Calculated properties

r2SCAN meta-GGA gives an O atom (bonded to 1 In and 2 Zn; 1.56 Å from the defect) at interstitial H (charge -1; as a hydroxyl; nearest metals Ga at 2.4 Å, Ga at 2.5 Å, Zn at 2.5 Å, Zn at 2.7 Å and In at 2.9 Å) in amorphous InGaZnO4 of low density (5.53 g/cm³) (remark: such values missed their lab check; a learned potential made the glass; metals trap two of the electrons, and in HSE06 such forms are almost never as stable as charge +1; includes a lasting rearrangement of the glass) a ¹⁷O QCC (C_Q) of 3.27 MHz and an electric-field-gradient (EFG) asymmetry η of 0.69.